First-principles data

| compound | space group | system | functional | distance from the Si atom to its nearest neighbour, Te (charge +1) [Å] | displacement of the Si atom from the lattice site (charge +1) [Å] | distance from the Si atom to its nearest neighbour, Te (charge -1) [Å] | displacement of the Si atom from the lattice site (charge -1) [Å] |
|---|---|---|---|---|---|---|---|
| rhombohedral bismuth(III) telluride | R-3m | silicon substituting for bismuth (Si_{Bi}) | HSE | 2.57 | 0.77 | 2.76 | 0.06 |